DFT results

According to HISS, Nb₂Sn₃(001) surface (Cmce, orthorhombic) (14.2 Å film) has an electron work function of 4.3 eV.
According to DFT-LDA, P substituting for O (1-fold site) in RbInW2O8 (P-3m1) (12.5% P) has a total spin moment m_s of the cell of 1 μB and a maximum local spin moment of 0.268 μB.
According to r²SCAN+rVV10, the Sb_{Te} defect in SnTe₂ (tin ditelluride) (C2/m, monoclinic) (1 in 16) (remark: doubtful) has a substitution energy E_sub of 0.3 eV.
According to r²SCAN+SOC, HfTi₂N₂(010) surface (Immm, orthorhombic) (8.2 Å film) (remark: doubtful: it includes the strain energy of another functional's geometry) has an E_surf of 1.9 J m-2.
According to HSE06 hybrid DFT, Sc₃PdAl₃Si₂(101̄0) surface (P6̄2m, hexagonal) (17.1 Å film) (remark: doubtful: it includes the strain energy of another functional's geometry) has an E_surf of 1.4 J m-2.
At the r²SCAN+SOC level, Nb₂VGe₆ (C222, orthorhombic) shows a volume per atom of 16 Å3/atom.
According to HSEsol, WFe₂Ni(100) surface (I4̄m2, tetragonal) (7.2 Å film) has an electron work function of 4.5 eV.
At the HSE06 hybrid DFT level, a neutral O vacancy (next to 2 Ta) in K3Ta2PbO9 (P-3m1) (30-atom cell, from the pure elements) (remark: doubtful: it includes the strain energy of another functional's geometry) shows an E_f of -1.5 eV.
According to DFT (PBEsol), the Nb_{Ti} defect (site 2 of 3) in Ti₅In₆ (C2/m, monoclinic) (1 in 15) has a substitution energy E_sub of 0.7 eV.
At the DFT-LDA level, HfTiN₂(100) surface (C2/m, monoclinic) (13.9 Å film) shows a density of electronic states g(E) within roughly 0.2 eV on either side of the Fermi level of 0.448 states/eV per atom.
According to SevenNet-l3i5 (machine-learned potential), Ag₂Ga₂S₃O (C2, monoclinic) has a bulk modulus K of 58 GPa.
According to DFT-LDA, O3-cobalt(IV) oxide has a magnetization M of 0.2 μ_B/atom.
According to HSE06 hybrid DFT, K₃InBr₄(100) surface (I4/mmm, tetragonal) (9.8 Å film) has an E_surf of 0.1 J m-2.
At the DFT-LDA level, Rb₂AgBr₃Cl (Amm2, orthorhombic) shows a bulk modulus K of 16 GPa.
According to r2SCAN meta-GGA, TaCoNiSi₃ (R3m, rhombohedral) (remark: doubtful: the average over energy may be far from the value at the Fermi level itself, and can even change the other way) has a density of electronic states g(E) within roughly 0.4 eV on either side of the Fermi level of 0.211 states/eV per atom.
According to DFT (PBEsol), TaVO₅ (P4/n, tetragonal) has an E_form of -2.7 eV/atom.
At the HSE06 hybrid DFT level, Hf₂S₃ (C2/m, monoclinic) shows a density of electronic states g(E) within roughly 0.2 eV on either side of the Fermi level of 0.342 states/eV per atom.
According to PET-MAD-S 1.6 (machine-learned potential), the P_{Se} defect (3-fold site) in In₃Se₄ (R3̄m, rhombohedral) (1 in 16) (remark: doubtful: it includes the strain energy of another functional's geometry) has a substitution energy E_sub of 1.4 eV.
According to DD-RSH-CAM, the Bi_{Te} defect (next to 3 Cd and 1 Zn) in Cd₃ZnSeTe₃ (Pmm2, orthorhombic) (1 in 12) has a calculated widest DOS gap near the Fermi level E_F of 0.591 eV, a total spin moment m_s of the cell of 1 μB and a maximum local spin moment of 0.261 μB.
According to r2SCAN meta-GGA, a neutral Ni interstitial in Pt3NiAl5 (P3m1) (36-atom cell) has a density of electronic states g(E) within roughly 0.4 eV on either side of the Fermi level of 0.512 states/eV per atom.
At the MS1 level, Y₅SiSe₄(100) surface (I4/m, tetragonal) (9.0 Å film) shows an electron work function of 2.5 eV.
At the DFT (PBEsol) level, the Co_{Li} defect in LiSc₂NbO₆ (R3, rhombohedral) (1 in 4) shows a calculated widest DOS gap near the Fermi level E_F of 1.661 eV and a calculated electronic gap between occupied and empty levels of 0.629 eV.
At the DFT (PBEsol) level, WAlGe (I4mm, tetragonal) shows a volume per atom of 15 Å3/atom.
At the DFT (PBEsol) level, a (001)-oriented surface of GdS₂ (gadolinium disulfide) (P2₁/c, monoclinic) (7.8 Å film) shows an E_surf of 0.8 J m-2.